Simulation summary

When Y2O2(CO3) (Cmcm) is calculated with r²SCAN+D4, the mass density is 4.65 g cm⁻³.

When ScMg2O2N (I4/mmm) is calculated with DFT-r2SCAN, the ΔEf is -2.65 eV/atom.

We ran r²SCAN+D3 on SbAsBr6 (R3) and found that its highest hole effective mass in any crystal direction is 0.857 m_e, its energy separation between the highest and second-highest valence bands at the VBM k-point is 0.62 eV, its heavier-to-lighter carrier mean effective mass ratio is 1.32 and its max(⟨me*⟩, ⟨mh*⟩) is 1.06 m_e.

We ran Boltzmann equation in PET-MAD, on a structure that the potential relaxed and DFT didn't on Ba2CdP2 (Ibam) (temperature: 300) and found that its mean LTC at 300 K (phonon Boltzmann equation, machine-learned force field) is 1.13 W/mK, its largest eigenvalue of the κl tensor at 300 K (MLIP + BTE) is 1.43 W/mK, its lowest directional lattice thermal conductivity at 300 K from the Boltzmann transport equation with a machine-learning interatomic potential is 0.85 W/mK, its κph anisotropy ratio (max/min, 300 K, MLFF + BTE) is 1.68, its mean lattice contribution to the thermal conductivity at 300 K with all elements monoisotopic (Boltzmann equation, machine-learnt potential) is 1.13 W/mK and its MLIP-BTE average phonon linewidth normalized by frequency at 300 K is 4.2 %.

We ran G0W0@r²SCAN, before the exciton on AgBa2F7 (C2/m) and found that its calculated G₀W₀ quasiparticle gap (excitonic effects neglected) is 4.30 eV.

We ran DFT-r2SCAN on antiperovskite SnFe3N and found that its calculated band gap Eg is 0.00 eV.

We ran a learned potential, at 300 K with vibrations, on a structure that the potential relaxed and DFT didn't on HoCoPd6 (Fm-3m) and found that its volume at 300 K from a machine-learned potential including vibrational effects is 15.54 Å³/atom.

When ZrNa2S3 (C2/m) (temperature: 300, bands: hse06, carriers: holes, doping: 19) is calculated with r²SCAN's bands fitted to HSE06's (with spin-orbit coupling), the Eg of the adopted band structure in HSE06 with spin-orbit interaction is 2.68 eV.

When ordered W0.75Mo0.25SeS (P-6m2) is calculated with DFT-HSE06, the calculated band gap Eg is 1.21 eV.

We ran DFT-r2SCAN on CaZrSi2O7 (C2) and found that its ΔEf is -3.35 eV/atom.

When Sn2BO3Cl (P321) is calculated with DD-RSH-CAM with spin-orbit coupling, the calculated band gap Eg is 4.38 eV.

We ran DFT-r2SCAN on SnTl2Sb2Se6 (P-3) and found that its electronic dielectric constant is 10.03.

We ran r²SCAN+rVV10 on Li2WO3(TeO3) (P31c) and found that its maximum zone-center phonon frequency without the nonanalytic correction is 934 cm-1, its position of the strongest Raman peak between 120 and 400 cm⁻¹ is 265 cm-1, its Raman scattering efficiency of the strongest peak in the 120–400 cm⁻¹ range is 284.5 10⁻⁹ per cm and steradian, its differential Raman cross-section per unit volume summed over all non-LO lines between 120 and 400 cm⁻¹ is 1145.0 10⁻⁹ per cm and steradian and its peak area of the strongest Raman mode in the 120–400 cm⁻¹ region normalized to the area of the entire spectrum is 11 %.

When CsZr2P3O12 (R-3c) is calculated with DFT-r2SCAN, the high-frequency dielectric constant ε∞ (r2SCAN) is 2.99.

When Ba3Ti3O6(BO3)2 (P-62m) is calculated with DFT-r2SCAN, the highest hole effective mass in any crystal direction is 12.24 m_e, the energy separation between the highest and second-highest valence bands at the VBM k-point is 0.00 eV, the closest approach in energy of the next band to the lowest conduction band in the vicinity of the CBM is 0.40 eV, the smallest energy separation to the next band among states near the valence band maximum is 0.00 eV, the energy separation between the CBM and the opposite-spin conduction band edge is 0.00 eV and the energy separation between the VBM and the opposite-spin valence band edge is 0.00 eV.

We ran DFT-PBEsol on Sr2Ge2TeO9 (I222) and found that its volume per atom is 13.4 Å³/atom.

When OsSi2 (C2/m) is calculated with DFT-r2SCAN, the elastic shear modulus is 148 GPa and the E-modulus is 363 GPa.

We ran a learned potential, at 300 K with vibrations, on a structure that the potential relaxed and DFT didn't on Pd3Lu3Sb2As (P-62m) and found that its volume at 300 K from a machine-learned potential including vibrational effects is 20.20 Å³/atom.

When AuNaKP (P21/m) (temperature: 300) is calculated with Boltzmann equation in PET-MAD (on a structure that the potential relaxed and DFT didn't), the mean LTC at 300 K (phonon Boltzmann equation, machine-learned force field) is 0.70 W/mK, the largest eigenvalue of the κl tensor at 300 K (MLIP + BTE) is 0.80 W/mK, the lowest directional lattice thermal conductivity at 300 K from the Boltzmann transport equation with a machine-learning interatomic potential is 0.60 W/mK, the κph anisotropy ratio (max/min, 300 K, MLFF + BTE) is 1.22, the mean lattice contribution to the thermal conductivity at 300 K with all elements monoisotopic (Boltzmann equation, machine-learnt potential) is 0.70 W/mK and the MLIP-BTE average phonon linewidth normalized by frequency at 300 K is 8.0 %.

We ran DFT-r2SCAN on Zr2ReIn (P4/mmm) and found that its volume per atom is 20.0 Å³/atom.

When LaYO2I2 (P4mm) is calculated with r²SCAN+D4, the volume per atom is 25.4 Å³/atom.

When KNa2S (P-3m1) is calculated with DFT-r2SCAN, the mass density is 1.47 g cm⁻³, the cohesive energy of the solid is 2.31 eV/atom and the electronic DOS g(EF) is 0.263 per eV per atom.

We ran Boltzmann equation in r²SCAN on Li2TeO4 (P4122) (temperature: 300) and found that its orientation-averaged phonon thermal conductivity at 300 K from r²SCAN Boltzmann transport calculations is 4.02 W/mK, its r2SCAN phonon thermal conductivity κph in the direction of poorest heat conduction at 300 K is 4.00 W/mK, its lattice thermal conductivity anisotropy κ_max/κ_min at 300 K (r2SCAN) is 1.0, its r2SCAN average phonon linewidth-to-frequency ratio at 300 K is 2.7 % and its off-diagonal share of the lattice thermal conductivity at 300 K from r2SCAN Boltzmann transport is 12 %.

We ran GW (G0W0@r²SCAN) on K3B6O10Cl (R3m) (start: r²SCAN) and found that its calculated band gap Eg is 8.95 eV.